First-principles data

Q: What does r2SCAN meta-GGA give for ThMn2GaGe in I4mm, no. 107?
A: The shear modulus is 61 GPa and the Young's modulus is 151 GPa.

Task: estimate the r2SCAN meta-GGA result for Ca3Ni5 (10-10) in P63/mmc, no. 194.
Answer: work function 2.62 eV

Task: estimate the r2SCAN meta-GGA result for AlRuVO5 in P21/c, no. 14.
Answer: density 5.67 g/cm³, energy above competing phases 17 meV/atom and cohesive energy 5.95 eV/atom

Q: What does r2SCAN meta-GGA give for Bi2O3 in P3, no. 143 (spin polarization neglected)?
A: The density is 7.65 g/cm³ and the cohesive energy is 3.59 eV/atom.
In experiments on Bi2O3 (monoclinic, P21/c), the cohesive energy is 3.573 eV per atom (0 K). In experiments on Bi2O3 (α (bismite), P21/c), the density is 9.371 g/cm³ (298 K, X-ray density).